Q: What does PET-OMat-S (machine-learned potential) give for In5SnSb2AsTe (P1)?
A: The energy of formation is -0.15 eV per atom.

Q: What does optB88-vdW give for TaPtSe2Te2 (Pm, no. 6)?
A: The energy of formation is -0.40 eV per atom.

Q: What does r2SCAN give for LiAlTe2 (I-42d)?
A: The energy of formation is -0.86 eV per atom.

Task: estimate the r2SCAN result for rhombohedral Ni3Se2 (R32, no. 155).
Answer: energy of formation -0.29 eV per atom
As measured, it has a formation enthalpy of -179.5 kJ/mol (298.15 K, direct reaction calorimetry).

Q: What does optB88-vdW give for AuZnGe (F-43m, no. 216) (remark: doubtful: it includes the strain energy of another functional's geometry)?
A: The energy of formation is 0.02 eV per atom.

Q: What does r2SCAN+D3(BJ) give for CuIn2AsS2 (I-4m2)?
A: The energy of formation is -0.55 eV per atom.

Q: What does PBEsol give for Zr4SeS3 (I4mm, no. 107)?
A: The energy of formation is -1.51 eV per atom.

Q: What does PBEsol give for Mg4GaSn5 (P4/mmm, no. 123)?
A: The energy of formation is -0.13 eV per atom.